First-principles data

activated complex of the gas-phase reaction in which SiH<sub>2</sub>Cl<sub>2</sub> silylates SiHCl<sub>3</sub> to yield SiHCl<sub>2</sub>SiHCl<sub>2</sub> and HCl, singlet pathway / ωB97X-D3(BJ) / r(Si–Cl) for the bond being broken 2.51 Å / Mayer bond order of the breaking Si–Cl bond 0.55 / r(H–Si) for the bond being broken 1.78 Å / Mayer bond order of the breaking H–Si bond 0.30 / forming Si-Si bond distance 2.59 Å / Mayer bond order of the nascent Si–Si bond 0.51
hexagonal gallium(III) nitride [P6<sub>3</sub>mc], V_N at an (a+c)-type threading dislocation, b = 1/3⟨11-23⟩, line direction [0001], slip plane (1-100), lowest-energy core found, one defect every 10.4 Å along the line / HSE06 on r2SCAN geometries (remark: the same calculation in r2SCAN missed its lab check in Si; may not be converged with the cell's size) / binding energy to the dislocation in charge state +1 (positive = attractive) 2.78 eV
C at the [1-10]-tilt Σ3 (112) coherent twin boundary in body-centered cubic Mo, interstitially segregated, 1.37 solute atoms per square nanometre / DFT (r2SCAN) / shortest C-Mo contact 2.05 Å / net Bader charge of the C solute atom -1.56 e / change in grain boundary normal expansion with respect to the clean boundary 0.07 Å
perovskite-phase SrTiO<sub>3</sub> with Sn occupying 5 of the Ti sites in 8 formula units, one special quasirandom structure, stress-free, space group P1, pseudo-cubic axes ordered a ≤ b ≤ c / DFT-LDA (remark: not checked against measurements) / a-axis lattice constant 3.939 Å / b-axis lattice constant 3.949 Å / cell parameter along the c axis 3.960 Å / V<sub>cell</sub>/Z 61.59 Å3 / average cation–anion–cation bond angle between linked octahedra 161.0 ° / maximum absolute deviation of the lattice angles α, β, γ from 90° 0.2 °